| crystal | space group | system | method | remark | result |
|---|---|---|---|---|---|
| O on an interstitial site of the Al-terminated θ-CuAl2(001) / N-terminated WC-type TaN(0001) coincidence interface | - | area per solute 1.08 nm², supercell with 3:15 surface cells, rotation angle 15°, in-plane strains in TaN of 0.1% and -3.7% | r²SCAN | not checked against measurements; an idealized interface, with no sites tried inside the TaN; the fracture surfaces are metastable; the host has moments that may be an artifact; the conductor would break within itself first | free-surface segregation energy from an interstitial site in bulk CuAl2 (negative if bound) (solute on the CuAl2 fracture surface) -0.74 eV |
| amorphous In-Zn oxide (In:Zn = 5:1) | - | O atom (of a hydroxyl; neighbours In at 2.26 Å (which has 6 O), In at 2.30 Å (5 O), In at 2.33 Å (6 O); H at 1.007 Å; 1.01 Å from the defect) at interstitial H (charge +1; as a hydroxyl; nearest metals In at 2.6 Å, In at 2.7 Å, In at 2.8 Å, In at 2.9 Å and In at 3.0 Å) | r²SCAN with half a core hole | such values missed their lab check; a learned potential made the glass | shift of the onset of the O K-edge absorption (relative to the same atom without the defect) 1.98 eV; shift of the centroid of the O K-edge absorption (relative to the same atom without the defect) 1.69 eV |
| vapor-phase conversion of RhF6 and Al(C2H5)3 into Rh(C2H5)F5 and Al(C2H5)2F by exchange of ligands | - | - | ωB97X-D3(BJ) | - | Rh-F distance (reacting bond in the first reactant) 1.81 Å; Rh-F Mayer bond order (reacting bond in the first reactant) 0.90; Hirshfeld charge on the Rh in the first reactant 1.05 e; Al-C distance (reacting bond in the second reactant) 1.96 Å; Al-C Mayer bond order (reacting bond in the second reactant) 1.03; Hirshfeld charge on the Al in the second reactant 0.57 e |
| monoclinic HfO2 | P2_1/c | missing O atom paired with a Nb atom occupying a Hf lattice site, charge -3, spin 1, on the O site with 3 Hf at a mean 2.08 Å, about C1 symmetry, nucleus: O with 3 Hf at 2.07 to 2.15 Å, 2.83 Å from the atom with the most spin | HSE06 | the ground state is unsure | isotropic ¹⁷O hyperfine coupling a -7.70 MHz; axial ¹⁷O hyperfine coupling b (A∥ = a + 2b) -1.15 MHz; quadrupole coupling eQVzz/h of ¹⁷O 1.76 MHz; field-gradient asymmetry η 0.42; net spin on the atom (in its Voronoi cell) 0.026 electrons; net s spin on the atom (in its PAW sphere) 0.002 electrons |
| unmodified NiAl (110) surface | - | ordered monolayer of the carboxylic acid C13H10O2 (R-COOH → RCOO* + ½ H2, R = biphenyl-4-yl), Γ = 4.33 molecules nm⁻², 2/cell | r²SCAN+rVV10 on rev-vdW-DF2 geometries | not checked against measurements | reaction energy per molecule (from the uncoated surface and the gas, negative if favourable) -2.26 eV; work function of the uncoated surface 4.86 eV |
| cubic Y2O3 | Ia-3 | vanadium (V, which isn't a vacancy) on Y's site, charge -1, spin 3/2, on the Y site with 6 O at a mean 2.28 Å, about S6 symmetry, nucleus: Y with 6 O at 2.23 to 2.33 Å, 3.45 Å from the atom with the most spin, mean of 6 alike | DD-PBE0 on HSE06 geometries | hardly checked against measurements for such a metal; the isotropic part lacks core polarization | isotropic ⁸⁹Y hyperfine coupling a -0.73 MHz; axial ⁸⁹Y hyperfine coupling b (A∥ = a + 2b) -0.09 MHz |
| the gas-phase dissociation Ti(OtBu)4 → Ti(OtBu)3 + OtBu | - | - | B2GP-PLYP-D3(BJ)//ωB97X-D3(BJ) | not checked against measurements | bond dissociation energy at 0 K 4.45 eV |
| amorphous indium gallium zinc oxide with an atomic ratio of In:Ga:Zn = 3:2:1 | - | O atom (neighbours Ga at 1.80 Å (which has 4 O), Ga at 1.89 Å (3 O), Zn at 1.94 Å (4 O); 3.0 Å from the defect) at an O vacancy (charge 0; the missing O was bonded to 1 In, 1 Ga and 1 Zn; nearest metals Zn at 1.5 Å, Ga at 1.7 Å, In at 2.5 Å, In at 3.1 Å and Ga at 3.4 Å) | r²SCAN with a full core hole | such values missed their lab check; a learned potential made the glass | shift of the onset of the O K-edge absorption (relative to the same atom without the defect) -0.46 eV; shift of the centroid of the O K-edge absorption (relative to the same atom without the defect) 0.08 eV |